crystal & case & theory & remark & high-frequency relative permittivity ε_∞ perpendicular to c & electronic dielectric constant along [0001] \\
\hline
wurtzite ZnO alloyed with Cd at 25% of the cation sites & film orientation (0001), -3% biaxial strain, Zn36Cd12O48 simulation cell, one quasi-random structure & r²SCAN+rVV10 & this method missed its lab check & 5.07 & 5.28 \\
wurtzite Zn0.67Mg0.33O with 4.17% of the anions replaced by Se & zero external stress, random alloy modelled by one Zn32Mg16O46Se2 SQS & HSE & the same calculation in r2SCAN+rVV10 missed its lab check & 3.50 & 3.57 \\
(Be, Hf)-codoped w-GaN with Be on 8.33% and Hf on 8.33% of cation sites & zero external stress, random alloy modelled by one Ga40Be4Hf4N48 SQS & GGA-PBEsol & the same calculation in r2SCAN+rVV10 missed its lab check & 6.04 & 6.28 \\
(Ca, Zr)-codoped w-GaN with Ca on 16.7% and Zr on 16.7% of cation sites & film orientation (0001), +2% biaxial strain, Ga32Ca8Zr8N48 simulation cell, one quasi-random structure & r²SCAN+rVV10 & this method missed its lab check & 6.07 & 6.10 \\
wurtzite Zn0.67Mg0.33O with Ti on 4.17% of the cation sites and compensating vacancies on 4.17% of the cation sites & stress-free, one quasi-random Zn28Mg16Ti2O48 cell & r²SCAN+rVV10 & this method missed its lab check; the cell is held, and may deform if free & 3.62 & 3.74 \\
wurtzite GaN with Cr on 8.33% of the cation sites & stress-free, one quasi-random Ga44Cr4N48 cell & r²SCAN & the same calculation in r2SCAN+rVV10 missed its lab check; the gap is narrow, which makes responses unsure & 6.12 & 6.49 \\
wurtzite AlN with 2.08% of the anions replaced by As & Al48N47As supercell, zero stress & GGA-PBEsol & the same calculation in r2SCAN+rVV10 missed its lab check & 4.69 & 4.94 \\
Ga-substituted wurtzite Zn0.67Mg0.33O (cation-site fraction 8.33%) with compensating cation vacancies (cation-site fraction 4.17%) & zero external stress, random alloy modelled by one Zn26Mg16Ga4O48 SQS & GGA-PBEsol & the same calculation in r2SCAN+rVV10 missed its lab check & 4.00 & 4.08 \\
wurtzite AlN alloyed with Fe at 25% of the cation sites & zero external stress, random alloy modelled by one Al36Fe12N48 SQS & r²SCAN+rVV10 & this method missed its lab check; the gap is narrow, which makes responses unsure; an electronic state is unsure & 5.27 & 5.59 \\
wurtzite ZnO with Co on 16.7% of the cation sites & stress-free, one quasi-random Zn40Co8O48 cell & HSE & the same calculation in r2SCAN+rVV10 missed its lab check; an electronic state is unsure & 3.78 & 3.83 \\
Al-substituted wurtzite ZnO (cation-site fraction 4.17%) with compensating cation vacancies (cation-site fraction 2.08%) & zero external stress, random alloy modelled by one Zn45Al2O48 SQS & GGA-PBEsol & the same calculation in r2SCAN+rVV10 missed its lab check; the gap is narrow, which makes responses unsure & 5.00 & 5.04 \\